DFT-r2SCAN gives RbMnBr3 in P63/mmc (remark: not the ground state) an E_f of -1.69 eV per atom.
DFT-r2SCAN gives the Zr-Nb-Mn compound ZrNbMn2 in P4/mmm, no. 123 (remark: doubtful: it includes the strain energy of another functional's geometry) an E_f of 0.07 eV per atom.
DFT-r2SCAN gives the (1 0 0) facet of Mg-Bi compound Mg8Bi in I4/mmm, no. 139 (19.4 Å thick) a work function Φ of 3.50 eV.
PET-OMat-S (machine-learned potential) gives a neutral Ga vacancy (site 1 of 4) in GeGa4Se7 in Pc (48-atom cell, from the pure elements) an energy of formation of 2.62 eV.